underdense amorphous InGaZnO₄ of density 5.53 g/cm³, O atom (bonded to 2 In and 2 Zn; 3.40 Å from the defect) at interstitial H (charge +1; as a hydroxyl; nearest metals Zn at 2.4 Å, Ga at 2.5 Å, Ga at 2.5 Å, In at 2.6 Å and In at 3.0 Å); LAK on r2SCAN geometries (remark: such values missed their lab check; a learned potential made the glass); quadrupole coupling C_Q of ¹⁷O -1.41 MHz
amorphous In-Ga-Zn oxide (In:Ga:Zn = 3:1:1), O atom (bonded to 3 In; 3.99 Å from the defect) at an O vacancy holding two H (charge 0; as two H on metals; the missing O was bonded to 1 In and 3 Zn; nearest metals Zn at 1.9 Å, Zn at 2.1 Å, In at 2.1 Å, Zn at 2.8 Å and Zn at 3.3 Å); HSE06 on r2SCAN geometries (remark: such values missed their lab check; a learned potential made the glass); quadrupole coupling C_Q of ¹⁷O 5.59 MHz
amorphous phase of In-Ga-Zn-O with 4:2:3 cation stoichiometry, O atom (bonded to 1 In and 3 Zn; 3.72 Å from the defect) at interstitial H (charge -1; as H on metal; nearest metals In at 1.8 Å, Zn at 2.3 Å, In at 2.8 Å, Zn at 3.0 Å and Zn at 3.1 Å); HSE06 on r2SCAN geometries (remark: such values missed their lab check; a learned potential made the glass; usually not the lowest form at this charge); quadrupole coupling C_Q of ¹⁷O -3.53 MHz
amorphous In-Ga-Zn oxide (In:Ga:Zn = 1:3:6), O atom (bonded to 2 In, 1 Ga and 1 Zn; 2.69 Å from the defect) at interstitial H (charge -1; as H on metal; nearest metals Zn at 1.7 Å, In at 1.8 Å, In at 2.7 Å, Zn at 3.3 Å and In at 3.4 Å); HSE06 on r2SCAN geometries (remark: such values missed their lab check; a learned potential made the glass; usually not the lowest form at this charge); quadrupole coupling C_Q of ¹⁷O -1.44 MHz
amorphous In-Ga oxide (In:Ga = 1:1), O atom (bonded to 3 In and 1 Ga at 2.06 to 2.22 Å), defect-free, quenched sample 4; r2SCAN meta-GGA (remark: such values missed their lab check; a learned potential made the glass); quadrupole coupling C_Q of ¹⁷O 1.62 MHz; field-gradient asymmetry η 0.57
amorphous phase of In-Ga-Zn-O with 5:1:3 cation stoichiometry, O atom (bonded to 4 In; 2.29 Å from the defect) at interstitial H (charge -1; as H on metal; nearest metals In at 1.9 Å, In at 1.9 Å, In at 2.5 Å, In at 2.8 Å and Zn at 3.3 Å); HSE06 on r2SCAN geometries (remark: such values missed their lab check; a learned potential made the glass; usually not the lowest form at this charge; the sign means little, as η is near 1); quadrupole coupling C_Q of ¹⁷O 3.55 MHz
amorphous phase of In-Ga-Zn-O with 2:2:1 cation stoichiometry, O atom (bonded to 3 In and 1 Ga; to 3 In without the defect; 3.05 Å from the defect) at interstitial H (charge +1; as a hydroxyl; nearest metals Ga at 2.3 Å, Zn at 2.5 Å, Zn at 2.9 Å, In at 3.0 Å and In at 3.1 Å); LAK on r2SCAN geometries (remark: such values missed their lab check; a learned potential made the glass); quadrupole coupling C_Q of ¹⁷O -1.23 MHz
amorphous phase of In-Ga-Zn-O with 1:3:2 cation stoichiometry, O atom (neighbours Ga at 1.80 Å (which has 4 O), Ga at 1.83 Å (4 O), Ga at 2.34 Å (5 O); 2.99 Å from the defect) at an O vacancy (charge +2; the missing O was bonded to 1 Ga and 2 Zn; nearest metals Zn at 2.4 Å, Zn at 2.6 Å, Ga at 2.8 Å, Ga at 3.4 Å and Ga at 3.4 Å); LAK on r2SCAN geometries (remark: such values missed their lab check; a learned potential made the glass; the sign means little, as η is near 1); quadrupole coupling C_Q of ¹⁷O -5.14 MHz; field-gradient asymmetry η 0.97
amorphous phase of In-Ga-Zn-O with 4:1:1 cation stoichiometry, O atom (bonded to 4 In; 3.24 Å from the defect) at an O vacancy holding two H (charge +2; as one H on metal and a hydroxyl; the missing O was bonded to 4 In; nearest metals In at 2.1 Å, In at 2.2 Å, In at 2.3 Å, In at 2.7 Å and In at 3.6 Å); r2SCAN meta-GGA (remark: such values missed their lab check; a learned potential made the glass; includes a lasting rearrangement of the glass); quadrupole coupling C_Q of ¹⁷O 2.77 MHz; field-gradient asymmetry η 0.78
amorphous phase of In-Ga-Zn-O with 2:1:1 cation stoichiometry, O atom (bonded to 2 Ga and 1 Zn at 1.79 to 2.00 Å), pristine, quenched model 7; r2SCAN meta-GGA (remark: such values missed their lab check; a learned potential made the glass); quadrupole coupling C_Q of ¹⁷O 3.70 MHz; field-gradient asymmetry η 0.88
amorphous In-Zn mixed oxide with a molar In-to-Zn ratio of 2:1, O atom (bonded to 2 In and 2 Zn; 3.97 Å from the defect) at an O vacancy holding one H (charge -1; as H on metal; the missing O was bonded to 3 In and 1 Zn; nearest metals Zn at 1.8 Å, In at 1.8 Å, In at 2.2 Å, Zn at 2.9 Å and In at 3.2 Å); HSE06 on r2SCAN geometries (remark: such values missed their lab check; a learned potential made the glass; it may ionize in a larger cell; metals trap two of the electrons, and in HSE06 such forms are almost never as stable as charge +1; the sign means little, as η is near 1); quadrupole coupling C_Q of ¹⁷O 3.27 MHz
amorphous phase of In-Ga-Zn-O with 2:1:2 cation stoichiometry, O atom (bonded to 2 In and 2 Zn; 3.43 Å from the defect) at interstitial H (charge -1; as a hydroxyl; nearest metals Zn at 2.5 Å, In at 2.6 Å, Ga at 2.6 Å, Zn at 2.6 Å and Zn at 2.7 Å); LAK on r2SCAN geometries (remark: such values missed their lab check; a learned potential made the glass; it may ionize in a larger cell; metals trap two of the electrons, and in HSE06 such forms are almost never as stable as charge +1); quadrupole coupling C_Q of ¹⁷O 3.24 MHz